Calculated properties

Q: What does HSE06 give for monoclinic AgAu3Sn [C2/c]?
A: The mean density of states in a window of roughly ±0.2 eV centred on EF is 0.225 states/eV per atom.

Q: What does rev-vdW-DF2 give for AlBiS2 [P2/c]?
A: The calculated band-gap energy is 0.00 eV.

Task: estimate the r2SCAN result for the orthorhombic RuSn2Y (001) surface [Cmcm] (t_film = 7.4 Å).
Answer: mean nearest-neighbour (NN) spacing 2.739 Å, z_max − z_min of the slab's atomic positions 6.613 Å and minimum nearest-neighbour distance 2.643 Å

Q: What does r2SCAN give for the Mn_Ni defect (site 2 of 4) in monoclinic Ni7P4Sc3 [C2/m] (1/14 substitution)?
A: The mean density of states in a window of roughly ±0.4 eV centred on EF is 0.522 states/eV per atom, the spin polarization around the Fermi energy is 3.37 %, the total magnetization of the cell is 4.514 μ_B and the largest local spin magnetic moment μ_spin is 3.345 μ_B.

Task: estimate the PBEsol result for Rh3Ni5 [Cmmm] (remark: doubtful).
Answer: magnetic moment per atom 0.23 μ_B/atom

Task: estimate the WC result for the monoclinic LaRh9Sc2 (100) surface [C2/m] (t_film = 8.4 Å).
Answer: mean density of states in a window of roughly ±0.2 eV centred on EF 1.041 states/eV per atom

Task: estimate the PBEsol+D3(BJ) result for a neutral Br vacancy (site 3 of 3) in Sr4SbBr5 [C2/m] (30-atom cell, from the pure elements) (remark: doubtful: it includes the strain energy of another functional's geometry).
Answer: defect formation energy 5.56 eV

Task: estimate the PBEsol result for TiTcCoSn [F-43m].
Answer: formation enthalpy -0.33 eV per atom